DFT results

Pb₂RuHfO₆ in I4/m
functional: RPBE
total magnetic moment per atom: 0.20 μB per atom

Cs2NaAlCl6 in Fm-3m
functional: PBE0@PBE
theoretical energy gap: 6.34 eV

trigonal In<sub>5</sub>AlN<sub>6</sub> in P3m1, #156, -0.75% biaxial strain parallel to (0001)
functional: GFN1-xTB (tight binding)
total energy per atom referenced to zero strain: 0.783 meV atom⁻¹
⟨σ<sub>∥</sub>⟩ (tension positive): -1.031 GPa

monoclinic Ga<sub>3</sub>AlAs<sub>4</sub> in Pm, #6, -1% biaxial strain parallel to (001)
functional: DFT-PBEsol
cell length a: 6.870 angstrom
unit-cell edge length b: 3.975 angstrom
cell length c: 13.27 angstrom
calculated density: 4.912 g cm⁻³
⟨d<sub>NN</sub>⟩: 2.443 angstrom
shortest center-to-vertex distance in the Ga coordination polyhedron: 2.443 angstrom

2H-LiNbS2 in P63/mmc, at 8 GPa
functional: HSE06@PBE
theoretical energy gap: 1.09 eV

trigonal TaVC in P3m1, #156
functional: PET-OMat-S (machine-learned potential)
K<sub>0</sub>: 221 GPa

tetragonal NaPb in P4/mmm, #123
functional: MACE-MPA-0 (machine-learned potential)
lowest q = 0 optical phonon frequency ν<sub>opt</sub> (minus sign if imaginary): 102.8 cm⁻¹

tetragonal Na<sub>5</sub>CoSO<sub>2</sub> in P4/mmm, #123, -0.5% biaxial strain parallel to (001)
functional: DFT-PBE
remark: without LO-TO splitting
highest phonon wavenumber at q = 0 (without LO–TO splitting): 728 cm⁻¹

Al2InGaO6 in R3, on the lattice of Sc2InGaO6
functional: HSEsol
theoretical energy gap: 3.52 eV

tetragonal In<sub>2</sub>AsP in P-4m2, #115, +2.4% biaxial (001) strain at constant perpendicular cell length
functional: PET-OMAD-S (machine-learned potential)
remark: without LO-TO splitting
highest phonon wavenumber at q = 0 (without LO–TO splitting): 277 cm⁻¹

Cd₃SSeTe in P3m1
functional: mBJ
directionally averaged hole effective mass (harmonic mean): 0.402 m_0

beta-Mo<sub>2</sub>N
functional: PBE+rVV10L
electronic DOS in a window of about ±0.2 eV centered on the Fermi energy: 0.683 states/eV per atom

rhombohedral Cs<sub>2</sub>TiCl<sub>3</sub>Br<sub>3</sub> in R3m, #160, under an applied pressure of 3 GPa
functional: DFT-PBEsol
lowest q = 0 optical phonon frequency ν<sub>opt</sub> (minus sign if imaginary): 58.04 cm⁻¹
average electronic part of the relative permittivity: 4.522

hexagonal SrLiSn in P6<sub>3</sub>/mmc, #194, +1.5% biaxial strain parallel to (0001)
functional: TPSS
remark: doubtful
electronic DOS in a window of about ±0.4 eV centered on the Fermi energy: 0.220 states/eV per atom

MoTe<sub>2</sub>, sheet, +3.6% in-plane biaxial strain
functional: PET-OMat-S (machine-learned potential)
total energy per atom referenced to zero strain: 28.59 meV atom⁻¹
mean normal membrane stress (tension positive): 3.233 N/m

hcp Fe in P63/mmc, -3% uniaxial strain along [11-20]
functional: EAM (force field)
total energy per atom referenced to zero strain: 1.235 meV atom⁻¹
applied uniaxial stress (σ > 0 for tension): -1.637 GPa